Simulation summary

hybrid DFT (HSE06) predicts that MgSnSi2O6 (space group C2/c) has a calculated band gap of 4.24 eV. hybrid DFT (HSE06) predicts that Gd2MgO6Rh (space group No. 14) has a calculated direct band gap of 1.49 eV. DFT (r2SCAN) predicts that GaInIr2 (space group No. 123) has an imaginary part of the interband dielectric function at 0.5 eV of 32, an imaginary part of the interband dielectric function at 0.75 eV of 19, an imaginary part of the interband dielectric function at 1 eV of 14, an imaginary part of the interband dielectric function at 1.25 eV of 11, an imaginary part of the interband dielectric function at 1.5 eV of 10 and an imaginary part of the interband dielectric function at 2 eV of 11. DFT (r2SCAN) predicts that SrRuN3 (space group P2/m) has a worst-axis resistivity scaling figure of merit ρ_0 × λ of 69.0 ×10⁻¹⁶ Ω m².